HfNi7As2 [I4/mmm], neutral Vac_Hf, 50 atoms/cell / HSE06 hybrid DFT / density of states within about 0.4 eV of the Fermi energy 0.321 states/eV per atom
In3AlN3As [Pm], neutral In_Al, 32 atoms/cell / DFT-LDA / density of states within about 0.4 eV of the Fermi energy 0.153 states/eV per atom
Zr2WMoS8 [Pmm2] / HSE06+D3(BJ) / density of states within about 0.4 eV of the Fermi energy 0.349 states/eV per atom
ZrTi3Si2 [Fmm2] / r2SCAN meta-GGA / density of states within about 0.4 eV of the Fermi energy 0.572 states/eV per atom / mixing energy relative to Zr2Si and Ti2Si in the I4/mcm structure 38.08 meV/atom
Ta2Ru5Co [P4/mmm] / DFT (PBEsol) / density of states within about 0.4 eV of the Fermi energy 1.116 states/eV per atom
LiZrCuAu3 [R3m] / DFT (PBEsol) / density of states within about 0.4 eV of the Fermi energy 0.592 states/eV per atom
Cd2SnSiAs4 [I-42m], Ga_Cd, on 1 of 8 sublattice sites / DFT (PBEsol) / density of states within about 0.4 eV of the Fermi energy 0.150 states/eV per atom
Ag4CuIn [Cm], neutral H interstitial, 36-atom cell / HSE06 hybrid DFT / density of states within about 0.4 eV of the Fermi energy 0.216 states/eV per atom